Simulation summary

Task: estimate the DD-r2SCAN + one-dimensional multiphonon theory with HSE06 coupling result for Sb_{Si}-Siᵢ in diamond cubic silicon (total spin moment of 0 μB in the +1 charge state and 1 μB in the 0 charge state, with a metastable structure in the +1 charge state) (remark: it has rearranged away from the named sites; other routes probably dominate; such values missed their lab check badly, and real capture can be far faster).
Answer: σp(T = 300 K) for direct multiphonon capture of a hole at a defect of charge 0 4.5e-18 cm²

Q: What does DD-r2SCAN + one-dimensional multiphonon theory with HSE06 coupling give for Be_{Ga}-V_{Ga} in wurtzite gallium nitride (space group P6₃mc) (total spin moment of 1 μB in the +1 charge state and 0 μB in the 0 charge state, with a metastable structure in the 0 charge state) (remark: the same atoms are lower as another defect; other routes probably dominate; such values missed their lab check badly, and real capture can be far faster)?
A: The direct multiphonon electron capture cross-section at room temperature, charge state +1 is 2e-19 cm².

Q: What does r2SCAN + one-dimensional multiphonon theory with HSE06 coupling give for Nᵢ in 2H-aluminum nitride (total magnetic moment 1 μB for q = -2 and 0 μB for q = -3) (remark: one charge is never the lowest (negative U); such values missed their lab check badly, and real capture can be far faster)?
A: The direct multiphonon electron capture cross-section at room temperature, charge state -2 is 9.4e-21 cm².

Q: What does r2SCAN + one-dimensional multiphonon theory with HSE06 coupling give for Sc_{Si}-Sc_{Si} in 4H-silicon carbide (space group P6₃mc) (both on k sites of Si, spin moment 0 μB in charge state 0 and 1 μB in charge state -1, metastable in charge state -1) (remark: the spin is unsure; may be a broken-symmetry spin state; the carrier moves to other atoms on the way, and a lower barrier may exist; near or past the s-wave limit, so it only shows fast capture; such values missed their lab check badly, and real capture can be far faster)?
A: The σp(T = 300 K) for direct multiphonon capture of a hole at a defect of charge -1 is 3.5e-13 cm².

Task: estimate the r2SCAN + one-dimensional multiphonon theory with HSE06 coupling result for C_{O} in monoclinic zirconia (space group P2₁/c) (O site with Zr coordination number 3 and average bond distance 2.09 Å, supercell moment 2 μB for charge +2, 1 μB for charge +1, metastable atomic arrangement for charge +2) (remark: one charge is never the lowest (negative U); the host also self-traps holes; such values missed their lab check badly, and real capture can be far faster).
Answer: σp(T = 300 K) for direct multiphonon capture of a hole at a defect of charge +1 3.4e-21 cm²

Q: What does r2SCAN + one-dimensional multiphonon theory with HSE06 coupling give for Cuᵢ in α-alumina (total magnetic moment 0 μB for q = +1 and 1 μB for q = 0) (remark: one charge is never the lowest (negative U); from an extrapolated curve; other routes probably dominate; such values missed their lab check badly, and real capture can be far faster)?
A: The direct multiphonon electron capture cross-section at room temperature, charge state +1 is 1.1e-16 cm².

Q: What does DD-r2SCAN + one-dimensional multiphonon theory with HSE06 coupling give for Mg_{Si}-P_{Si} in low quartz (silica) (total magnetic moment 1 μB for q = 0 and 0 μB for q = -1) (remark: from an extrapolated curve; other routes probably dominate; such values missed their lab check badly, and real capture can be far faster)?
A: The σp(T = 300 K) for direct multiphonon capture of a hole at a defect of charge -1 is 4.8e-23 cm².

Task: estimate the DD-r2SCAN + one-dimensional multiphonon theory with HSE06 coupling result for Ca_{Ga}-V_{Ga} in beta-gallium oxide (space group C2/m) (4-fold O-coordinated Ga site (mean distance 1.84 Å) and 6-fold O-coordinated Ga site (mean distance 2.00 Å), total magnetic moment 0 μB for q = -2 and 1 μB for q = -3, metastable configuration for q = -2) (remark: one charge is never the lowest (negative U); may be a broken-symmetry spin state; the pair isn't bound at some charges; an unsure charge correction; the carrier's state changes on the way, so the curve is extrapolated; from an extrapolated curve; such values missed their lab check badly, and real capture can be far faster).
Answer: direct multiphonon electron capture cross-section at room temperature, charge state -2 3.7e-23 cm²

Task: estimate the HSE06 + one-dimensional multiphonon theory result for vanadium substituting for Ti in anatase titanium dioxide (total magnetic moment 1 μB for q = +2 and 0 μB for q = +1) (remark: the same atoms are lower as another defect; the host also self-traps holes; from an extrapolated curve; such values missed their lab check badly, and real capture can be far faster).
Answer: σp(T = 300 K) for direct multiphonon capture of a hole at a defect of charge +1 2.9e-16 cm², σp(T = 150 K) for direct multiphonon capture of a hole at a defect of charge +1 1.3e-16 cm², σp(T = 450 K) for direct multiphonon capture of a hole at a defect of charge +1 4.4e-16 cm², direct multiphonon rate coefficient for hole capture at room temperature into the defect with initial charge q = +1 2.8e-09 cm³/s and activation energy of the hole capture cross section near 300 K for charge state +1 0.03 eV

Q: What does HSE06 + one-dimensional multiphonon theory give for Te on O's site in wurtzite ZnO (space group P63mc) (net spin 0 μB at charge +4 and 1 μB at charge +3, in a metastable form at charge +3) (remark: the same atoms are lower as another defect; a lower electronic state was found; one charge is never the lowest (negative U); an unsure charge correction; one vibration describes it poorly; from an extrapolated curve; other routes probably dominate; such values missed their lab check badly, and real capture can be far faster)?
A: The direct multiphonon electron capture cross-section at room temperature, charge state +4 is 7e-19 cm², the direct multiphonon electron capture cross-section at 150 K, charge state +4 is 4.2e-19 cm², the direct multiphonon electron capture cross-section at 450 K, charge state +4 is 1.7e-18 cm², the electron trapping coefficient at room temperature via direct multiphonon emission, trap charge state +4 prior to capture is 1.6e-11 cm³/s and the apparent activation energy for thermally activated electron capture, from σn(T) near 300 K, capture at charge +4 is 0.04 eV.

Task: estimate the HISS + one-dimensional multiphonon theory with HSE06 coupling result for Ge_{Hf} in HZO (HfZrO₄) (space group Pc) (total magnetic moment 0 μB for q = 0 and 1 μB for q = -1) (remark: one charge is never the lowest (negative U); one vibration describes it poorly; from an extrapolated curve; such values missed their lab check badly, and real capture can be far faster).
Answer: direct multiphonon electron capture cross-section at room temperature, charge state 0 3.6e-16 cm²